Relaxed structures from a DFT study of Hf(NH2)(HI)I adsorbed on Hf/N-terminated HfN(100)

They can include metastable forms and reference structures, such as a clean host or a free molecule. Learned potentials proposed many of the starting structures, and made any amorphous part.

A slab (H3Hf41I2N41), relaxed in rev-vdW-DF2 with the first 40 atoms held:
87
Lattice="10.1277 0 0 0 10.1277 0 0 0 25" pbc="T T F"
N 0.01 0 6
Hf 5.074 0 6
N 3.048 1.013 6
Hf 8.112 1.013 6
Hf 1.023 2.026 6
N 6.087 2.026 6
Hf 4.061 3.038 6
N 9.125 3.038 6
N 2.035 4.051 6
Hf 7.099 4.051 6
Hf 0.01 5.064 6
N 5.074 5.064 6
Hf 3.048 6.077 6
N 8.112 6.077 6
N 1.023 7.089 6
Hf 6.087 7.089 6
N 4.061 8.102 6
Hf 9.125 8.102 6
Hf 2.035 9.115 6
N 7.099 9.115 6
Hf 0.01 0 8.265
N 5.074 0 8.265
Hf 3.048 1.013 8.265
N 8.112 1.013 8.265
N 1.023 2.026 8.265
Hf 6.087 2.026 8.265
N 4.061 3.038 8.265
Hf 9.125 3.038 8.265
Hf 2.035 4.051 8.265
N 7.099 4.051 8.265
N 0.01 5.064 8.265
Hf 5.074 5.064 8.265
N 3.048 6.077 8.265
Hf 8.112 6.077 8.265
Hf 1.023 7.089 8.265
N 6.087 7.089 8.265
Hf 4.061 8.102 8.265
N 9.125 8.102 8.265
N 2.035 9.115 8.265
Hf 7.099 9.115 8.265
Hf 8.142 1.019 10.522
Hf 4.027 3.03 10.52
Hf 7.116 4.041 10.516
Hf 0.022 5.029 10.518
Hf 3.049 6.087 10.516
Hf 6.064 7.106 10.505
Hf 9.14 8.117 10.521
Hf 2.05 9.127 10.528
Hf 5.045 10.112 10.523
N 0.021 0.001 10.588
N 3.043 1.013 10.57
N 6.079 2.021 10.566
N 9.121 3.035 10.551
N 2.036 4.055 10.566
N 5.075 5.061 10.57
N 8.113 6.08 10.566
N 1.024 7.086 10.581
N 4.059 8.098 10.553
N 7.097 9.121 10.57
Hf 1.022 2.022 10.657
Hf 6.082 2.025 12.694
Hf 5.081 5.065 12.707
Hf 8.112 6.087 12.692
Hf 1.028 7.074 12.73
Hf 7.093 9.109 12.711
Hf 3.092 0.991 12.836
N 8.076 0.997 12.795
N 4.091 3.053 12.787
Hf 9.077 3.058 12.844
Hf 2.06 4.095 12.832
N 7.076 4.065 12.818
N 10.117 5.08 12.776
N 3.071 6.103 12.755
N 6.101 7.077 12.775
N 2.05 9.075 12.787
N 5.112 10.112 12.788
Hf 10.116 10.059 12.847
N 1.015 2.027 12.859
Hf 4.072 8.077 12.928
N 9.121 8.081 12.857
H 4.219 7.879 14.809
Hf 0.976 2.008 14.944
N 9.127 2.886 15.127
H 8.397 2.245 15.456
H 9.042 3.761 15.654
I 3.359 0.779 15.829
I 2.019 4.672 15.77

A slab (H3Hf41I2N41, net moment 0.5 μB), relaxed in rev-vdW-DF2 with the first 40 atoms held:
87
Lattice="10.1277 0 0 0 10.1277 0 0 0 25" pbc="T T F"
N 0.01 0 6
Hf 5.074 0 6
N 3.048 1.013 6
Hf 8.112 1.013 6
Hf 1.023 2.026 6
N 6.087 2.026 6
Hf 4.061 3.038 6
N 9.125 3.038 6
N 2.035 4.051 6
Hf 7.099 4.051 6
Hf 0.01 5.064 6
N 5.074 5.064 6
Hf 3.048 6.077 6
N 8.112 6.077 6
N 1.023 7.089 6
Hf 6.087 7.089 6
N 4.061 8.102 6
Hf 9.125 8.102 6
Hf 2.035 9.115 6
N 7.099 9.115 6
Hf 0.01 0 8.265
N 5.074 0 8.265
Hf 3.048 1.013 8.265
N 8.112 1.013 8.265
N 1.023 2.026 8.265
Hf 6.087 2.026 8.265
N 4.061 3.038 8.265
Hf 9.125 3.038 8.265
Hf 2.035 4.051 8.265
N 7.099 4.051 8.265
N 0.01 5.064 8.265
Hf 5.074 5.064 8.265
N 3.048 6.077 8.265
Hf 8.112 6.077 8.265
Hf 1.023 7.089 8.265
N 6.087 7.089 8.265
Hf 4.061 8.102 8.265
N 9.125 8.102 8.265
N 2.035 9.115 8.265
Hf 7.099 9.115 8.265
Hf 8.1 0.993 10.514
Hf 1.024 2.026 10.515
Hf 4.066 3.04 10.518
Hf 7.101 4.076 10.523
Hf 10.124 5.069 10.52
Hf 3.07 6.084 10.52
Hf 9.092 8.087 10.529
Hf 2.056 9.101 10.525
N 7.102 9.12 10.548
Hf 5.084 10.092 10.53
N 3.054 1.008 10.562
N 6.088 2.02 10.563
N 9.121 3.03 10.559
N 2.037 4.056 10.559
N 5.078 5.069 10.577
N 8.107 6.08 10.565
N 1.018 7.087 10.567
Hf 6.088 7.096 10.644
N 4.062 8.094 10.565
N 0.014 10.12 10.556
Hf 0.02 -0.001 12.693
Hf 3.047 1.013 12.709
Hf 6.088 2.022 12.702
Hf 9.131 3.024 12.704
Hf 2.025 4.038 12.704
Hf 1.029 7.085 12.712
N 5.064 0.01 12.817
N 8.121 1.023 12.81
N 1.025 2.016 12.84
N 4.056 3.02 12.845
N 7.106 4.002 12.779
N 0.03 5.045 12.846
Hf 5.044 5.007 12.788
Hf 8.172 6.022 12.829
N 3.018 6.051 12.779
Hf 4.002 8.104 12.821
N 9.156 8.113 12.804
N 2.001 9.124 12.802
Hf 7.116 9.142 12.846
N 6.093 7.093 12.864
Hf 6.214 6.948 14.969
N 7.057 8.959 15.096
H 7.985 8.947 15.534
H 6.492 9.663 15.583
I 3.654 8.042 15.828
I 7.873 5.121 16.247
H 7.453 4.406 17.976

A slab (H3Hf41I2N41, net moment 0.5 μB), relaxed in rev-vdW-DF2 with the first 40 atoms held:
87
Lattice="10.1277 0 0 0 10.1277 0 0 0 25" pbc="T T F"
N 0.01 0 6
Hf 5.074 0 6
N 3.048 1.013 6
Hf 8.112 1.013 6
Hf 1.023 2.026 6
N 6.087 2.026 6
Hf 4.061 3.038 6
N 9.125 3.038 6
N 2.035 4.051 6
Hf 7.099 4.051 6
Hf 0.01 5.064 6
N 5.074 5.064 6
Hf 3.048 6.077 6
N 8.112 6.077 6
N 1.023 7.089 6
Hf 6.087 7.089 6
N 4.061 8.102 6
Hf 9.125 8.102 6
Hf 2.035 9.115 6
N 7.099 9.115 6
Hf 0.01 0 8.265
N 5.074 0 8.265
Hf 3.048 1.013 8.265
N 8.112 1.013 8.265
N 1.023 2.026 8.265
Hf 6.087 2.026 8.265
N 4.061 3.038 8.265
Hf 9.125 3.038 8.265
Hf 2.035 4.051 8.265
N 7.099 4.051 8.265
N 0.01 5.064 8.265
Hf 5.074 5.064 8.265
N 3.048 6.077 8.265
Hf 8.112 6.077 8.265
Hf 1.023 7.089 8.265
N 6.087 7.089 8.265
Hf 4.061 8.102 8.265
N 9.125 8.102 8.265
N 2.035 9.115 8.265
Hf 7.099 9.115 8.265
Hf 5.095 0.007 10.52
Hf 0.99 2.01 10.529
Hf 4.081 3.024 10.526
N 9.128 3.043 10.548
Hf 7.109 4.016 10.53
Hf 10.126 5.045 10.514
Hf 3.049 6.077 10.515
Hf 6.092 7.091 10.518
Hf 9.126 8.127 10.522
Hf 2.022 9.12 10.52
N 0.004 0.003 10.565
N 3.044 1.01 10.567
Hf 8.114 1.019 10.644
N 6.088 2.017 10.564
N 2.04 4.043 10.556
N 5.079 5.059 10.562
N 8.113 6.071 10.563
N 1.019 7.081 10.559
N 4.062 8.107 10.559
N 7.104 9.12 10.577
Hf 3.054 1.008 12.712
Hf 2.046 4.05 12.693
Hf 5.073 5.064 12.709
Hf 8.113 6.073 12.702
Hf 1.029 7.075 12.704
Hf 4.051 8.089 12.704
N 1.054 2.036 12.804
Hf 6.027 2.027 12.821
N 4.026 3.048 12.802
Hf 9.142 3.065 12.846
N 7.09 4.061 12.817
N 0.019 5.074 12.81
N 3.051 6.067 12.84
N 6.082 7.072 12.845
N 9.132 8.053 12.779
N 2.056 9.095 12.846
Hf 7.069 9.058 12.788
Hf 0.07 10.072 12.829
N 5.043 10.102 12.779
N 8.119 1.016 12.863
Hf 8.238 0.873 14.968
N 9.085 2.881 15.095
H 10.015 2.865 15.53
H 8.525 3.588 15.585
I 5.68 1.966 15.828
I 9.888 9.17 16.252
H 9.463 8.459 17.981
